scalar-relativistic Hartree-Fock run on isolated neutral P–Au atom pair, state: lowest found, energy reference: free atoms (remark: not checked against measurements) finished: pair interaction energy at an interatomic distance of 2 Å = 0.062 eV
DFT (LDA) run on wurtzite Ga0.75Sc0.25N with La on 16.7% of the cation sites, stress-free, one quasi-random Ga28Sc12La8N48 cell (remark: not checked against measurements) finished: c-axis longitudinal speed of sound under open-circuit conditions = 6.30 km/s
HSE06 + Boltzmann transport with a constant mean free path run on Ni2TaAl (space group Fm-3m, cubic), r2SCAN-relaxed structure (remark: the same calculation in r2SCAN missed its lab check; the lattice has imaginary phonons at 295 K in one or more functionals) finished: 295 K Hall concentration (unsigned, from the mean Hall coefficient) = 1.95 ×10²² cm⁻³, ratio of Hall mobility to mean free path (in nm) at 295 K = 2.43 cm²/Vs
DD-r2SCAN run on wurtzite gallium nitride, substitutional copper impurity at the gallium site (Cu_{Ga}), spin-polarized, total moment 3 μB at charge state +1 and 2 μB at charge state 0 finished: (1+/0) charge transition level above the VBM = 0.52 eV, (1+/0) charge transition level below the CBM = 3.17 eV
transition-state theory on rev-vdW-DF2//r2SCAN+rVV10 run on bare (100) face of TiN, MoO2Cl2 adsorbed on a full inhibitor layer of butylamine (bound by BuNH2 → C4H10N* + ½ H2; 5.6 per nm²), supercell area of 1.78 nm² (remark: not checked against measurements; it binds more strongly between the inhibitors; with estimated vibrations) finished: 250 °C rate constant for desorption as the intact molecule, as log10(k/s⁻¹) = 12.5
PBEsol ΔSCF on r2SCAN+rVV10 geometries run on gaseous pentaethoxotantalum (Ta(OEt)5), C atom (bonded to 3 H and C; one of 5 alike), isolated molecule (remark: its lab check passed, but lacked some of these elements) finished: C 1s CEBE (vs. vacuum, calibrated to one measured line) = 290.33 eV, ΔE_B(C 1s) relative to C bound to 4 H in CH4(g) = -0.51 eV
ωB97M-V//r2SCAN+rVV10 run on (110) face of silicon capped with chlorine atoms, reaction Si2H6(g) + Cl* → SiH3* + SiH3Cl(g) (exchange with a surface group; the two bonds swap partners) at a surface Si atom, surface supercell of 1.25 nm² (remark: not checked against measurements; includes the strain of a crowded layer) finished: adsorption energy before reaction (negative if bound) = -0.31 eV, E_rxn (separated products vs. separated reactants) = -0.37 eV
DFT-r2SCAN run on amorphous 2:2:1 indium-gallium-zinc oxide, O atom (bonded to 1 In and 2 Ga; 3.20 Å from the defect) at interstitial H (charge +1; as a hydroxyl; nearest metals Ga at 2.3 Å, Ga at 2.5 Å, Ga at 2.6 Å, In at 2.7 Å and In at 3.5 Å) (remark: such values missed their lab check; a learned potential made the glass; includes a lasting rearrangement of the glass) finished: ¹⁷O quadrupolar coupling constant C_Q = 5.43 MHz, electric-field-gradient (EFG) asymmetry η = 0.34